Relaxed structures from a DFT study of an adatom of Nb on free-standing monolayer 2H-MoS2

They can include metastable forms and reference structures, such as a clean host or a free molecule. Learned potentials proposed many of the starting structures, and made any amorphous part.

A slab (Mo36NbS72, charge -1, net moment 4 μB), relaxed in HSE06:
109
Lattice="18.902 0 0 -9.451 16.3696 0 0 0 19" pbc="T T F"
S -0.005 1.828 7.32
S 3.154 1.821 7.272
S 6.305 1.82 7.259
S 9.462 1.82 7.263
S 12.619 1.818 7.29
S 15.756 1.789 7.341
S -1.581 4.537 7.289
S 11.036 4.548 7.273
S 14.184 4.532 7.294
S 1.575 4.555 7.265
S 4.729 4.55 7.259
S 7.884 4.552 7.261
S -3.153 7.272 7.273
S -0.004 7.274 7.264
S 3.151 7.282 7.255
S 6.308 7.284 7.263
S 9.456 7.283 7.273
S 12.602 7.275 7.278
S -4.73 10.002 7.273
S -1.579 10.002 7.261
S 1.574 10.006 7.258
S 4.727 10.011 7.267
S 7.884 10.019 7.29
S 11.017 10.017 7.293
S -6.312 12.731 7.289
S -3.154 12.728 7.264
S 0.001 12.73 7.258
S 3.158 12.736 7.277
S 6.313 12.752 7.321
S 9.428 12.75 7.341
S -7.87 15.451 7.321
S -4.719 15.455 7.265
S -1.569 15.457 7.256
S 1.583 15.457 7.267
S 4.749 15.46 7.321
S 7.903 15.475 7.424
Mo 3.188 0.007 8.826
Mo 4.736 2.734 8.81
Mo 7.882 2.73 8.806
Mo 11.028 2.728 8.821
Mo 1.6 2.757 8.826
Mo -3.149 5.466 8.832
Mo 0.003 5.466 8.822
Mo 3.155 5.469 8.806
Mo 6.305 5.461 8.806
Mo 9.454 5.458 8.815
Mo 12.603 5.458 8.827
Mo -4.723 8.186 8.822
Mo -1.575 8.188 8.813
Mo 1.574 8.188 8.805
Mo 4.723 8.186 8.807
Mo 7.877 8.186 8.821
Mo 11.028 8.186 8.827
Mo -6.292 10.909 8.832
Mo -3.147 10.911 8.813
Mo -0.002 10.911 8.806
Mo 3.142 10.91 8.814
Mo 6.289 10.902 8.833
Mo -4.716 13.639 8.822
Mo -1.573 13.638 8.805
Mo 1.568 13.636 8.814
Mo -3.137 16.367 8.806
Mo 0 16.367 8.807
Mo 3.136 16.365 8.833
Mo 0.064 0.037 8.856
Mo 14.174 2.726 8.859
Mo 17.313 2.745 8.86
Mo 9.448 10.912 8.859
Mo 4.708 13.631 8.857
Mo 7.853 13.621 8.924
Mo 11.033 13.621 8.86
Mo 6.272 16.36 8.924
S 3.174 1.833 10.367
S 6.311 1.82 10.352
S 9.447 1.816 10.357
S 12.584 1.816 10.385
S 15.746 1.84 10.432
S 7.876 4.547 10.354
S 11.023 4.548 10.367
S -1.572 4.58 10.385
S 1.591 4.577 10.367
S 4.732 4.556 10.352
S 14.175 4.56 10.385
S -3.146 7.288 10.371
S 0.004 7.286 10.361
S 3.15 7.282 10.354
S 6.296 7.273 10.357
S 9.45 7.272 10.367
S 12.604 7.277 10.372
S -4.712 10.001 10.371
S -1.572 10.005 10.359
S 1.567 10 10.356
S 4.708 9.989 10.366
S 7.865 9.989 10.385
S 11.037 9.995 10.385
S -6.271 12.718 10.385
S -3.139 12.729 10.361
S -0.007 12.726 10.356
S 3.122 12.715 10.377
S 6.253 12.678 10.414
S 9.466 12.715 10.432
S 4.655 15.446 10.414
S -4.691 15.459 10.367
S -1.569 15.456 10.354
S 1.554 15.452 10.366
S 0.024 1.912 10.467
S -7.783 15.434 10.467
S 7.539 15.265 10.768
Nb 9.332 16.301 11.745

A slab (Mo36NbS72, charge -1, net moment 2 μB), relaxed in HSE06:
109
Lattice="18.902 0 0 -9.451 16.3696 0 0 0 19" pbc="T T F"
S 6.283 1.812 7.316
S 9.449 1.817 7.313
S 12.609 1.82 7.341
S 4.711 4.534 7.316
S 7.869 4.543 7.311
S 11.024 4.545 7.321
S 14.173 4.539 7.342
S -1.593 4.551 7.348
S 1.565 4.576 7.318
S -3.156 7.277 7.321
S -0.006 7.285 7.314
S 3.15 7.291 7.305
S 6.299 7.274 7.313
S 9.448 7.274 7.321
S 12.597 7.272 7.325
S -4.727 9.998 7.322
S -1.572 10.005 7.309
S 1.582 10.014 7.307
S 4.734 10.018 7.318
S 7.88 10.009 7.342
S 11.018 10.004 7.342
S -6.306 12.714 7.349
S -3.146 12.722 7.314
S 0.012 12.732 7.308
S 3.175 12.746 7.333
S -4.706 15.437 7.319
S -1.562 15.452 7.306
S 1.592 15.46 7.318
S 3.116 1.799 7.356
S 15.745 1.801 7.401
S -0.038 1.885 7.368
S 9.432 12.734 7.402
S 6.333 12.763 7.383
S -7.838 15.394 7.37
S 4.769 15.472 7.382
S 8.002 15.532 7.589
Mo 0.271 0.158 8.927
Mo 4.714 2.721 8.871
Mo 7.867 2.722 8.857
Mo 11.015 2.728 8.87
Mo 14.158 2.738 8.912
Mo 1.54 2.802 8.901
Mo 17.277 2.769 8.928
Mo -3.162 5.477 8.885
Mo -0.003 5.486 8.878
Mo 3.15 5.481 8.859
Mo 6.291 5.451 8.857
Mo 9.443 5.452 8.863
Mo 12.592 5.458 8.875
Mo -4.726 8.184 8.87
Mo -1.576 8.196 8.862
Mo 1.575 8.199 8.855
Mo 4.724 8.191 8.857
Mo 7.87 8.175 8.87
Mo 11.023 8.175 8.875
Mo -6.288 10.892 8.885
Mo -3.141 10.907 8.863
Mo 0.005 10.916 8.855
Mo 3.151 10.916 8.865
Mo 6.294 10.905 8.889
Mo 9.45 10.891 8.912
Mo -4.702 13.624 8.879
Mo -1.564 13.634 8.856
Mo 1.578 13.64 8.865
Mo 4.726 13.641 8.916
Mo 11.036 13.577 8.929
Mo -6.256 16.302 8.902
Mo -3.129 16.357 8.859
Mo 0.005 16.364 8.857
Mo 3.14 16.367 8.888
Mo 15.716 0.024 8.987
Mo 7.879 13.597 8.987
S 3.137 1.812 10.413
S 6.297 1.812 10.406
S 9.437 1.813 10.406
S 12.569 1.821 10.436
S 4.717 4.547 10.405
S 7.864 4.54 10.404
S 11.011 4.546 10.415
S -1.589 4.61 10.445
S 1.587 4.617 10.431
S 14.159 4.571 10.437
S -3.15 7.297 10.421
S 0.001 7.304 10.414
S 3.151 7.295 10.405
S 6.288 7.266 10.406
S 9.443 7.262 10.416
S 12.599 7.274 10.42
S -4.707 9.993 10.422
S -1.565 10.009 10.409
S 1.574 10.009 10.407
S 4.712 9.993 10.418
S 7.862 9.973 10.436
S 11.039 9.976 10.438
S -6.253 12.687 10.446
S -3.124 12.718 10.414
S 0.004 12.728 10.407
S 3.133 12.722 10.428
S -4.659 15.436 10.432
S -1.558 15.451 10.405
S 1.559 15.454 10.418
S 15.713 1.856 10.492
S 6.264 12.674 10.475
S 9.464 12.678 10.493
S 4.658 15.457 10.475
S -0.008 2.02 10.575
S -7.705 15.351 10.578
S 7.56 15.277 10.822
Nb 9.393 16.336 11.695

A slab (Mo36NbS72, charge -1, net moment 2 μB), relaxed in HSE06:
109
Lattice="18.902 0 0 -9.451 16.3696 0 0 0 19" pbc="T T F"
S 6.28 1.811 7.315
S 9.448 1.816 7.312
S 12.607 1.818 7.342
S 4.709 4.533 7.315
S 7.867 4.541 7.311
S 11.022 4.543 7.321
S 14.171 4.538 7.342
S -1.596 4.55 7.348
S 1.563 4.576 7.317
S -3.158 7.276 7.321
S -0.008 7.284 7.313
S 3.148 7.29 7.304
S 6.297 7.273 7.312
S 9.446 7.273 7.321
S 12.594 7.271 7.325
S -4.729 9.997 7.321
S -1.575 10.004 7.308
S 1.58 10.013 7.307
S 4.732 10.018 7.318
S 7.878 10.008 7.342
S 11.016 10.002 7.342
S -6.309 12.712 7.349
S -3.148 12.721 7.314
S 0.011 12.732 7.307
S 3.174 12.745 7.334
S -4.709 15.435 7.319
S -1.564 15.451 7.305
S 1.591 15.459 7.318
S 3.114 1.798 7.356
S 15.744 1.799 7.403
S -0.04 1.884 7.368
S 9.43 12.733 7.402
S 6.331 12.762 7.384
S -7.841 15.393 7.37
S 4.768 15.471 7.384
S 8.001 15.531 7.591
Mo 0.269 0.159 8.928
Mo 4.712 2.72 8.87
Mo 7.865 2.721 8.856
Mo 11.013 2.726 8.87
Mo 14.156 2.737 8.913
Mo 1.538 2.801 8.901
Mo 17.275 2.768 8.929
Mo -0.005 5.486 8.877
Mo 3.148 5.48 8.858
Mo 6.289 5.45 8.856
Mo 9.441 5.45 8.862
Mo 12.59 5.456 8.875
Mo 15.738 5.477 8.885
Mo -1.578 8.195 8.862
Mo 1.572 8.198 8.855
Mo 4.721 8.19 8.856
Mo 7.868 8.173 8.87
Mo 11.021 8.174 8.875
Mo 14.174 8.183 8.87
Mo -3.144 10.905 8.862
Mo 0.003 10.915 8.855
Mo 3.149 10.915 8.865
Mo 6.292 10.904 8.889
Mo 9.448 10.889 8.913
Mo 12.611 10.891 8.885
Mo -4.704 13.623 8.878
Mo -1.566 13.632 8.855
Mo 1.576 13.639 8.865
Mo 4.724 13.64 8.917
Mo 11.033 13.575 8.929
Mo -6.258 16.301 8.902
Mo -3.132 16.355 8.858
Mo 0.003 16.363 8.856
Mo 3.139 16.366 8.889
Mo 15.716 0.022 8.989
Mo 7.878 13.595 8.988
S 3.136 1.811 10.413
S 6.294 1.81 10.405
S 9.435 1.811 10.406
S 12.566 1.82 10.437
S 4.715 4.546 10.404
S 7.862 4.538 10.403
S 11.009 4.545 10.415
S -1.591 4.61 10.445
S 1.585 4.617 10.43
S 14.157 4.57 10.438
S -3.152 7.296 10.421
S -0.001 7.304 10.413
S 3.149 7.294 10.404
S 6.286 7.264 10.406
S 9.441 7.26 10.415
S 12.597 7.272 10.42
S -4.709 9.991 10.421
S -1.568 10.008 10.408
S 1.571 10.007 10.406
S 4.71 9.991 10.418
S 7.859 9.971 10.436
S 11.037 9.974 10.438
S -6.255 12.686 10.446
S -3.127 12.717 10.413
S 0.001 12.727 10.406
S 3.131 12.72 10.429
S -4.661 15.434 10.431
S -1.56 15.449 10.404
S 1.557 15.452 10.418
S 15.712 1.855 10.494
S 6.262 12.672 10.477
S 9.462 12.677 10.494
S 4.656 15.456 10.476
S -0.009 2.021 10.576
S -7.707 15.35 10.578
S 7.559 15.276 10.822
Nb 9.392 16.337 11.696

A slab (Mo36NbS72, charge -2, net moment 1 μB), relaxed in r2SCAN+rVV10:
109
Lattice="19.0338 0 0 -9.5169 16.4837 0 0 0 19" pbc="T T F"
S 3.158 1.819 7.439
S 6.339 1.82 7.398
S 9.52 1.817 7.398
S 12.702 1.817 7.435
S 1.569 4.571 7.439
S 4.747 4.571 7.391
S 7.929 4.572 7.374
S 11.111 4.573 7.384
S 14.293 4.572 7.434
S -3.161 7.311 7.423
S -0.007 7.309 7.428
S 3.16 7.326 7.398
S 6.338 7.328 7.374
S 9.52 7.328 7.37
S 12.704 7.33 7.39
S -4.75 10.078 7.405
S -1.583 10.069 7.418
S 1.582 10.079 7.413
S 4.748 10.083 7.398
S 7.93 10.082 7.384
S 11.114 10.084 7.39
S -6.352 12.838 7.424
S -3.173 12.825 7.418
S 0.007 12.824 7.422
S 3.186 12.84 7.435
S 6.339 12.838 7.435
S 9.52 12.838 7.435
S -4.776 15.57 7.429
S -1.583 15.561 7.413
S 1.611 15.57 7.435
S -0.013 1.823 7.53
S 15.873 1.823 7.524
S -1.585 4.519 7.508
S -7.982 15.599 7.509
S 4.817 15.601 7.521
S 7.93 15.581 7.525
Mo 7.93 2.746 8.939
Mo 6.346 5.495 8.929
Mo 9.514 5.497 8.925
Mo 12.68 5.505 8.95
Mo 4.758 8.241 8.939
Mo 7.932 8.238 8.925
Mo 11.104 8.242 8.931
Mo 3.187 0.009 9.007
Mo 12.677 0.016 9.012
Mo 4.767 2.749 8.96
Mo 1.625 2.768 9.018
Mo 11.093 2.751 8.956
Mo 14.23 2.765 9.012
Mo 0.014 5.502 9.007
Mo 3.178 5.501 8.96
Mo 15.85 5.507 9.004
Mo -4.752 8.246 8.959
Mo -1.586 8.244 8.978
Mo 1.584 8.244 8.966
Mo -6.338 10.992 8.959
Mo -3.169 10.99 8.967
Mo -0.001 10.991 8.971
Mo 3.169 10.991 8.968
Mo 6.343 10.977 8.956
Mo 9.522 10.975 8.95
Mo -4.756 13.735 8.978
Mo -1.584 13.734 8.971
Mo 1.586 13.736 8.986
Mo 4.766 13.717 9.012
Mo 7.925 13.687 9.012
Mo 11.108 13.719 9.004
Mo -3.171 16.48 8.966
Mo 0.001 16.479 8.968
Mo 18.957 0.037 9.085
Mo 15.969 0.061 9.097
Mo 17.442 2.663 9.084
S 6.36 1.838 10.506
S 9.502 1.839 10.505
S 4.779 4.59 10.502
S 7.932 4.585 10.482
S 11.083 4.595 10.496
S 14.231 4.628 10.539
S -3.178 7.348 10.537
S 0.004 7.345 10.54
S 3.186 7.335 10.506
S 6.351 7.324 10.482
S 9.514 7.324 10.478
S 12.678 7.337 10.497
S 7.935 10.047 10.496
S -4.759 10.072 10.516
S -1.586 10.078 10.526
S 1.587 10.074 10.522
S 4.758 10.056 10.505
S 11.107 10.057 10.497
S -6.328 12.804 10.537
S -3.168 12.817 10.526
S -0.005 12.817 10.53
S 3.163 12.807 10.545
S 9.537 12.756 10.539
S -4.739 15.561 10.54
S -1.585 15.568 10.522
S 1.571 15.566 10.545
S 3.231 1.843 10.552
S 12.626 1.85 10.551
S -1.586 4.587 10.555
S 1.626 4.623 10.551
S 6.33 12.756 10.551
S -7.924 15.564 10.556
S 4.77 15.574 10.558
S 0.211 1.955 10.858
S 15.634 1.993 10.86
S 7.956 15.289 10.859
Nb 17.425 0.902 11.63

A slab (Mo36NbS72, charge -2, net moment 1 μB), relaxed in r2SCAN+rVV10:
109
Lattice="19.0338 0 0 -9.5169 16.4837 0 0 0 19" pbc="T T F"
S 3.159 1.817 7.436
S 6.34 1.818 7.396
S 9.522 1.818 7.395
S 12.702 1.817 7.433
S 1.569 4.57 7.436
S 4.749 4.572 7.384
S 7.932 4.571 7.372
S 11.114 4.572 7.386
S 14.293 4.569 7.436
S -3.163 7.308 7.426
S -0.01 7.307 7.425
S 3.159 7.327 7.391
S 6.341 7.328 7.369
S 9.523 7.328 7.371
S 12.704 7.326 7.394
S -4.753 10.077 7.409
S -1.587 10.067 7.417
S 1.579 10.077 7.406
S 4.747 10.083 7.391
S 7.932 10.082 7.383
S 11.115 10.083 7.394
S -6.355 12.838 7.43
S -3.178 12.823 7.419
S 0.001 12.823 7.417
S 3.18 12.837 7.425
S 6.34 12.836 7.431
S 9.522 12.838 7.434
S -4.782 15.57 7.432
S -1.588 15.559 7.411
S 1.605 15.569 7.428
S -0.012 1.824 7.526
S 15.876 1.824 7.526
S -1.584 4.517 7.508
S -7.985 15.603 7.517
S 4.811 15.6 7.51
S 7.933 15.582 7.522
Mo 7.931 2.746 8.936
Mo 6.347 5.496 8.924
Mo 9.516 5.495 8.925
Mo 4.758 8.241 8.932
Mo 7.931 8.238 8.923
Mo 11.104 8.241 8.935
Mo 3.185 0.015 9.01
Mo 12.675 0.012 9.005
Mo 11.094 2.749 8.956
Mo 1.629 2.766 9.015
Mo 4.769 2.75 8.956
Mo 14.232 2.762 9.012
Mo 0.014 5.503 9.006
Mo 3.181 5.503 8.952
Mo 12.683 5.501 8.955
Mo 15.85 5.502 9.005
Mo -4.753 8.243 8.962
Mo -1.586 8.241 8.977
Mo 1.582 8.243 8.96
Mo -6.339 10.991 8.964
Mo -3.171 10.989 8.969
Mo -0.003 10.989 8.967
Mo 3.166 10.99 8.96
Mo 6.34 10.976 8.95
Mo 9.52 10.976 8.952
Mo -4.758 13.736 8.982
Mo -1.587 13.732 8.969
Mo 1.583 13.734 8.978
Mo 4.757 13.717 9.003
Mo 7.929 13.687 9.008
Mo 11.102 13.718 9.008
Mo -3.172 16.48 8.965
Mo -0.001 16.48 8.964
Mo 15.946 0.043 9.086
Mo 18.936 0.053 9.092
Mo 17.449 2.66 9.084
S 6.361 1.839 10.503
S 9.501 1.838 10.503
S 12.629 1.844 10.55
S 1.632 4.627 10.543
S 4.78 4.593 10.496
S 7.931 4.584 10.479
S 11.084 4.592 10.498
S 14.234 4.621 10.544
S -3.176 7.344 10.538
S 0.006 7.345 10.538
S 3.186 7.335 10.499
S 6.35 7.324 10.477
S 9.512 7.323 10.479
S 12.677 7.334 10.502
S 7.93 10.046 10.494
S -4.76 10.072 10.519
S -1.586 10.076 10.525
S 1.587 10.072 10.516
S 4.755 10.056 10.498
S 11.105 10.056 10.501
S -6.332 12.805 10.541
S -3.167 12.817 10.527
S -0.006 12.816 10.525
S 3.158 12.804 10.536
S 6.325 12.757 10.541
S 9.532 12.758 10.543
S -4.741 15.565 10.542
S -1.586 15.567 10.52
S 1.568 15.563 10.538
S 3.237 1.849 10.551
S -1.586 4.585 10.555
S -7.936 15.57 10.557
S 4.756 15.565 10.554
S 7.925 15.306 10.835
S 0.239 1.99 10.884
S 15.652 1.967 10.851
Nb 17.466 0.912 11.631

A slab (Mo36NbS72, charge -2, net moment 3 μB), relaxed in r2SCAN+rVV10:
109
Lattice="19.0338 0 0 -9.5169 16.4837 0 0 0 19" pbc="T T F"
S -0.036 1.81 6.705
S 3.135 1.829 6.745
S 15.813 1.811 6.718
S 1.566 4.546 6.745
S 14.259 4.579 6.736
S -1.586 4.652 6.678
S -3.183 7.347 6.738
S 0.001 7.347 6.747
S -6.331 12.799 6.738
S 9.509 12.805 6.736
S -7.867 15.53 6.679
S 7.89 15.535 6.718
S -4.739 15.557 6.747
S 6.318 1.827 6.775
S 9.494 1.823 6.78
S 12.65 1.815 6.752
S 4.73 4.561 6.778
S 7.904 4.566 6.779
S 11.08 4.567 6.765
S 3.156 7.304 6.775
S 6.32 7.308 6.779
S 9.495 7.312 6.767
S 12.675 7.325 6.75
S -4.759 10.072 6.751
S -1.584 10.083 6.757
S 1.585 10.078 6.774
S 4.74 10.056 6.78
S 7.91 10.058 6.765
S 11.096 10.061 6.75
S -3.162 12.816 6.757
S 0.002 12.821 6.775
S 3.169 12.822 6.785
S 6.312 12.794 6.752
S -1.582 15.563 6.774
S 1.587 15.563 6.785
S 4.765 15.571 6.792
Mo 17.407 2.814 8.189
Mo 9.555 16.414 8.19
Mo 12.688 0.004 8.335
Mo 15.899 0.021 8.324
Mo 1.499 2.696 8.283
Mo 4.713 2.729 8.322
Mo 7.904 2.737 8.334
Mo 11.088 2.738 8.325
Mo 14.235 2.732 8.267
Mo -3.167 5.512 8.279
Mo -0.017 5.5 8.282
Mo 3.134 5.463 8.322
Mo 6.317 5.478 8.334
Mo 9.499 5.484 8.324
Mo 12.679 5.494 8.299
Mo -1.596 8.25 8.302
Mo 1.576 8.24 8.321
Mo 4.737 8.223 8.334
Mo 7.914 8.23 8.324
Mo 11.091 8.234 8.31
Mo 14.268 8.242 8.303
Mo -3.174 10.987 8.312
Mo -0.005 10.989 8.326
Mo 3.164 10.987 8.335
Mo 6.33 10.979 8.325
Mo 9.512 10.979 8.299
Mo 12.687 10.981 8.303
Mo -7.912 13.731 8.279
Mo -4.756 13.723 8.302
Mo -1.588 13.731 8.326
Mo 1.58 13.732 8.338
Mo 4.762 13.732 8.335
Mo 7.898 13.708 8.267
Mo -6.347 16.465 8.282
Mo -3.178 16.474 8.321
Mo -0.005 16.476 8.335
S -1.573 4.571 9.821
S 14.28 4.569 9.828
S 9.511 12.828 9.828
S -7.93 15.581 9.821
S 3.072 1.799 9.852
S 6.304 1.818 9.881
S 9.501 1.827 9.886
S 12.693 1.838 9.879
S 1.508 4.507 9.852
S 4.715 4.553 9.883
S 7.911 4.569 9.886
S 11.101 4.578 9.868
S -3.177 7.322 9.853
S -0.017 7.319 9.855
S 3.141 7.297 9.881
S 6.327 7.313 9.886
S 9.507 7.32 9.874
S 12.685 7.319 9.859
S -4.766 10.068 9.861
S -1.596 10.068 9.871
S 1.576 10.067 9.883
S 4.748 10.061 9.887
S 7.93 10.071 9.868
S 11.096 10.071 9.859
S -6.35 12.817 9.853
S -3.182 12.813 9.871
S -0.009 12.814 9.887
S 3.173 12.821 9.891
S 6.353 12.82 9.879
S -4.773 15.556 9.855
S -1.596 15.561 9.883
S 1.588 15.567 9.891
S 4.784 15.582 9.876
S 15.986 1.848 9.953
S 8.008 15.666 9.953
Nb -0.646 1.459 10.381
S 0.261 1.978 12.322

A slab (Mo36NbS72, charge -2, net moment 5 μB), relaxed in r2SCAN+rVV10:
109
Lattice="19.0338 0 0 -9.5169 16.4837 0 0 0 19" pbc="T T F"
S 3.164 1.826 7.202
S 6.338 1.83 7.173
S 9.517 1.831 7.162
S 12.697 1.83 7.173
S 15.87 1.826 7.202
S -1.583 4.564 7.19
S 1.584 4.564 7.19
S 4.754 4.572 7.173
S 7.928 4.576 7.162
S 11.106 4.577 7.162
S 14.28 4.572 7.173
S -3.17 7.322 7.166
S 0 7.318 7.17
S 3.17 7.322 7.167
S 6.345 7.326 7.162
S 9.517 7.329 7.162
S 12.689 7.325 7.162
S -4.76 10.077 7.166
S -1.587 10.072 7.163
S 1.588 10.072 7.163
S 4.76 10.077 7.166
S 7.934 10.08 7.173
S 11.101 10.08 7.173
S -6.356 12.829 7.19
S -3.179 12.824 7.17
S 0 12.822 7.163
S 3.179 12.824 7.17
S 6.355 12.829 7.189
S 9.517 12.83 7.202
S -4.771 15.572 7.19
S -1.59 15.567 7.166
S 1.591 15.567 7.166
S 4.772 15.573 7.19
S 0 1.805 7.257
S -7.953 15.581 7.257
S 7.954 15.58 7.257
Mo 6.35 0 8.728
Mo 9.517 0 8.716
Mo 12.684 -0.001 8.728
Mo 4.762 2.749 8.736
Mo 7.933 2.746 8.717
Mo 11.101 2.746 8.717
Mo 14.272 2.749 8.736
Mo -3.175 5.499 8.728
Mo 0.001 5.497 8.74
Mo 3.175 5.498 8.728
Mo 6.345 5.496 8.717
Mo 9.517 5.494 8.713
Mo 12.689 5.496 8.717
Mo -4.758 8.241 8.716
Mo -1.585 8.243 8.719
Mo 1.585 8.243 8.719
Mo 4.759 8.241 8.716
Mo 7.93 8.24 8.717
Mo 11.105 8.24 8.717
Mo -6.342 10.984 8.728
Mo -3.17 10.989 8.719
Mo 0 10.989 8.715
Mo 3.171 10.989 8.719
Mo 6.342 10.984 8.728
Mo 9.517 10.985 8.736
Mo -4.756 13.734 8.74
Mo -1.586 13.734 8.719
Mo 1.586 13.734 8.719
Mo 4.756 13.735 8.74
Mo 0 -0.001 8.815
Mo 3.189 0.008 8.766
Mo 15.847 0.008 8.767
Mo 1.601 2.755 8.766
Mo 17.433 2.756 8.766
Mo 7.93 13.717 8.766
Mo 11.103 13.719 8.767
S 3.193 1.842 10.318
S 6.357 1.834 10.281
S 9.517 1.832 10.27
S 12.677 1.833 10.281
S 15.842 1.843 10.318
S -1.596 4.607 10.3
S 1.597 4.607 10.3
S 4.767 4.588 10.28
S 7.933 4.579 10.267
S 11.102 4.58 10.267
S 14.267 4.588 10.281
S -3.172 7.334 10.274
S 0 7.337 10.279
S 3.173 7.333 10.274
S 6.345 7.325 10.27
S 9.517 7.324 10.267
S 12.689 7.325 10.27
S -4.752 10.069 10.274
S -1.584 10.073 10.27
S 1.585 10.074 10.27
S 4.752 10.069 10.274
S 7.927 10.061 10.281
S 11.107 10.061 10.281
S -6.325 12.797 10.3
S -3.162 12.814 10.279
S 0 12.819 10.27
S 3.162 12.814 10.279
S 6.325 12.797 10.3
S 9.516 12.797 10.318
S -4.728 15.562 10.3
S -1.579 15.564 10.274
S 1.58 15.564 10.274
S 4.728 15.562 10.3
S 0.001 1.938 10.439
S -7.838 15.514 10.44
S 7.838 15.513 10.439
Nb 0 -0.001 11.838

A slab (Mo36NbS72, charge -2, net moment 7 μB), relaxed in r2SCAN+rVV10:
109
Lattice="19.0338 0 0 -9.5169 16.4837 0 0 0 19" pbc="T T F"
S 3.167 1.828 7.2
S 6.336 1.83 7.174
S 9.517 1.829 7.163
S 12.698 1.83 7.175
S 15.867 1.828 7.201
S -1.582 4.567 7.189
S 1.583 4.567 7.189
S 4.754 4.571 7.175
S 7.93 4.577 7.163
S 11.104 4.577 7.163
S 14.28 4.571 7.175
S -3.171 7.324 7.167
S 0 7.318 7.172
S 3.172 7.324 7.167
S 6.343 7.326 7.163
S 9.517 7.327 7.163
S 12.691 7.326 7.163
S -4.759 10.074 7.167
S -1.586 10.073 7.164
S 1.586 10.073 7.164
S 4.76 10.074 7.167
S 7.934 10.08 7.175
S 11.1 10.08 7.175
S -6.352 12.829 7.189
S -3.179 12.824 7.171
S 0 12.82 7.164
S 3.179 12.824 7.172
S 6.352 12.829 7.189
S 9.517 12.826 7.201
S -4.77 15.569 7.189
S -1.588 15.567 7.167
S 1.588 15.567 7.167
S 4.77 15.569 7.189
S 0 1.807 7.258
S -7.951 15.579 7.258
S 7.952 15.579 7.258
Mo 9.517 -0.001 8.718
Mo 4.762 2.748 8.737
Mo 7.933 2.746 8.718
Mo 11.101 2.747 8.718
Mo 14.272 2.748 8.737
Mo -3.173 5.5 8.729
Mo 0 5.499 8.74
Mo 3.173 5.5 8.729
Mo 6.346 5.496 8.718
Mo 9.517 5.494 8.714
Mo 12.688 5.496 8.718
Mo -4.758 8.241 8.718
Mo -1.585 8.243 8.72
Mo 1.585 8.243 8.72
Mo 4.758 8.241 8.718
Mo 7.93 8.239 8.718
Mo 11.104 8.239 8.718
Mo -6.34 10.985 8.729
Mo -3.17 10.989 8.72
Mo 0 10.989 8.716
Mo 3.17 10.989 8.72
Mo 6.34 10.985 8.729
Mo 9.517 10.985 8.737
Mo -4.754 13.733 8.74
Mo -1.585 13.734 8.72
Mo 1.585 13.734 8.72
Mo 4.754 13.733 8.74
Mo -3.166 16.481 8.728
Mo 3.167 16.481 8.729
Mo 0 -0.001 8.81
Mo 3.192 0.011 8.765
Mo 15.842 0.011 8.765
Mo 1.606 2.758 8.765
Mo 17.428 2.758 8.765
Mo 7.931 13.713 8.765
Mo 11.103 13.713 8.765
S 3.195 1.844 10.318
S 6.356 1.833 10.281
S 9.517 1.83 10.271
S 12.678 1.833 10.281
S 15.839 1.844 10.318
S -1.595 4.608 10.3
S 1.595 4.608 10.3
S 4.766 4.586 10.281
S 7.934 4.58 10.269
S 11.1 4.58 10.269
S 14.268 4.587 10.281
S -3.174 7.335 10.275
S 0 7.336 10.279
S 3.174 7.335 10.275
S 6.344 7.326 10.271
S 9.517 7.322 10.269
S 12.69 7.326 10.271
S -4.751 10.067 10.275
S -1.583 10.075 10.272
S 1.583 10.075 10.272
S 4.752 10.067 10.275
S 7.927 10.062 10.281
S 11.107 10.062 10.281
S -6.323 12.798 10.3
S -3.163 12.815 10.279
S 0 12.816 10.272
S 3.163 12.815 10.28
S 6.323 12.798 10.3
S 9.517 12.794 10.318
S -4.728 15.56 10.3
S -1.577 15.564 10.275
S 1.578 15.564 10.275
S 4.728 15.56 10.3
S 0 1.936 10.438
S -7.839 15.514 10.438
S 7.84 15.515 10.438
Nb 0 -0.001 11.837
